Calculated properties

Q: What does PET-OMat-S (machine-learned potential) give for Sn2PdAg5 (space group Pmm2)?
A: The Hill-averaged shear modulus G_H is 18.29 GPa, the Hill-averaged Young's modulus is 50.98 GPa, the ν (Hill average) is 0.394, the speed of sound (longitudinal, polycrystalline) is 3.275 km/s, the polycrystalline shear wave velocity is 1.371 km/s and the θ_D^el is 173.5 K.